{"formula": "CoAu3", "sg": "#139", "xc": "DFT (r2SCAN)", "remark": "not the ground state", "magnetic moment per atom [μ_B/atom]": 0.55}
{"formula": "Sr3Fe2O4F2", "sg": "#139", "xc": "HSEsol", "magnetic moment per atom [μ_B/atom]": 0.73}
{"formula": "Fe5CoRh2", "sg": "#139", "xc": "DFT (r2SCAN)", "magnetic moment per atom [μ_B/atom]": 2.33}
{"formula": "ZrMn3Pd12", "sg": "#123", "xc": "DFT (r2SCAN)", "magnetic moment per atom [μ_B/atom]": 0.90}
{"formula": "RuIrCo", "sg": "#25", "xc": "r2SCAN-L", "magnetic moment per atom [μ_B/atom]": 0.54}
{"formula": "Fe3CoNi4", "sg": "#12", "case": "in the Fe3CoPd4 lattice", "xc": "DFT (r2SCAN)", "magnetic moment per atom [μ_B/atom]": 1.75}
{"formula": "Ta3TiMn8Ga4", "sg": "#221", "case": "in the Ta3TiMn8Al4 lattice", "xc": "DFT (PBEsol)", "magnetic moment per atom [μ_B/atom]": 0.55}
{"formula": "V2InO6", "sg": "#12", "case": "+1.5% isotropic strain within the (001) plane", "xc": "DFT (r2SCAN)", "magnetic moment per atom [μ_B/atom]": 0.11}
{"formula": "VPSe", "sg": "Immm", "case": "+2.25% biaxial strain in the (001) plane", "xc": "TM", "magnetic moment per atom [μ_B/atom]": 0.24}
{"formula": "CsKReBr6", "sg": "#216", "xc": "LDA+U", "remark": "not the ground state", "magnetic moment per atom [μ_B/atom]": 0.33}
{"formula": "Mn2FeNi2CoAl2", "sg": "#115", "case": "in the Mn2FeIr2CoAl2 lattice", "xc": "DFT (PBEsol)", "magnetic moment per atom [μ_B/atom]": 1.12}
{"formula": "CoNiIr", "sg": "#156", "xc": "DFT (PBEsol)", "magnetic moment per atom [μ_B/atom]": 0.82}
{"formula": "Ag2ReF6", "sg": "#164", "xc": "hybrid DFT (HSE06)", "magnetic moment per atom [μ_B/atom]": 0.33}
{"formula": "Nb3VAs4Te4", "sg": "C2", "case": "at 4 GPa", "xc": "hybrid DFT (HSE06)", "magnetic moment per atom [μ_B/atom]": 0.19}
{"formula": "VCuO2", "sg": "P63/mmc", "case": "on the lattice of ScCuO2", "xc": "AM05", "magnetic moment per atom [μ_B/atom]": 0.50}
{"formula": "Pd9CoSn2", "sg": "#123", "xc": "DFT (r2SCAN)", "magnetic moment per atom [μ_B/atom]": 0.30}
{"formula": "MnFePtNi", "sg": "#47", "case": "under 3 GPa pressure", "xc": "BLYP", "magnetic moment per atom [μ_B/atom]": 0.00}
{"formula": "MnFe3Pt3Ni", "sg": "#25", "xc": "DFT (PBEsol)", "magnetic moment per atom [μ_B/atom]": 1.68}
{"formula": "Mn3Ga5", "sg": "#47", "xc": "MVS", "magnetic moment per atom [μ_B/atom]": 1.34}
{"formula": "Co2NiIn3", "sg": "#139", "case": "I4/mmm configuration, 56% heteroatomic pairs", "xc": "MS1", "magnetic moment per atom [μ_B/atom]": 0.40}
{"formula": "FePt2Ni", "sg": "P2/m", "xc": "AM05", "magnetic moment per atom [μ_B/atom]": 1.08}
{"formula": "Na3Mn2AsO6", "sg": "#12", "xc": "DFT (r2SCAN)", "magnetic moment per atom [μ_B/atom]": 0.00}
{"formula": "Ti2Mn4Al3", "sg": "#164", "xc": "vdW-DF-C09", "magnetic moment per atom [μ_B/atom]": 0.32}
{"formula": "Fe9Al2In", "sg": "#164", "xc": "LDA (VWN)", "magnetic moment per atom [μ_B/atom]": 1.69}